r2SCAN meta-GGA run on SrLi2O2 (I41/amd) finished: E_form = -2.23 eV per atom
optB88-vdW run on trigonal SnReS4 (P3m1) finished: calculated band gap = 0.00 eV
vdW-DF2 run on hexagonal BaTaAs2 (P63/mmc) finished: density of electronic states g(E) within roughly 0.2 eV on either side of the Fermi level = 0.715 states/eV per atom
HSE06 hybrid DFT run on tetragonal CdInGaGeN4 (I-4), -3% [100] uniaxial strain finished: c lattice constant = 9.132 Å, crystal density = 6.768 g/cm3, ⟨dNN⟩ = 1.955 Å, minimum first-shell distance around N = 1.859 Å, longest N–neighbour distance in the first coordination sphere = 2.242 Å, average lateral strain = 1.194 %
MACE-MPA-0 (machine-learned potential) run on monoclinic Pt2GaS3 (Cm) finished: compression modulus = 103 GPa
PBEsol+DMFT run on VFeCoGa (P4/nmm) finished: calculated band gap = 0.00 eV
SevenNet-0 (machine-learned potential) run on monoclinic Pd4PtNi5 (C2/m) finished: wavenumber of the lowest-lying optical phonon at the Brillouin zone centre (negative if imaginary) = 40.48 1/cm
SCAN+rVV10 run on YScCu2O2Se2 (P4mm) finished: calculated lowest direct band-gap energy E_dir = 1.586 eV
r2SCAN meta-GGA run on orthorhombic Lu2SSe2 (Immm) finished: calculated lowest direct band-gap energy E_dir = 1.826 eV
r2SCAN meta-GGA run on cubic CoNi3Se4 (P-43m) finished: V/N = 18.6 Å3/atom
PBEsol+DMFT run on orthorhombic VFeRhPt (Pmmm) finished: maximum long-time d-shell magnetic moment in the paramagnetic phase = 1.272 Bohr magnetons, maximum instantaneous local moment of a d shell = 2.185 Bohr magnetons, quasiparticle mass enhancement 1/Z = 2.156
DFT (PBEsol) run on SbAl4PAs4 (Imm2) finished: E_form = -0.23 eV per atom